formula, symmetry, functional, result
LaSbS3, P21/c, r²SCAN+rVV10, bulk modulus 30 GPa
Cl₆In₂SnSr, "R3, No. 146", r²SCAN+rVV10, electron mass (in the ab plane) 4.9 m_e; electron mass (along c) 0.72 m_e
FLaMoO₄, "C2/m, No. 12", DFT-r2SCAN, mean Bader basin volume (La) 18.1 Å³; mean Bader basin volume (Mo) 11.4 Å³; mean Bader basin volume (F) 17.7 Å³; mean Bader basin volume (O) 18.1 Å³
C₄₈H₂₆S₂, "C2, No. 5", r²SCAN+rVV10, formation energy 0.17 eV per atom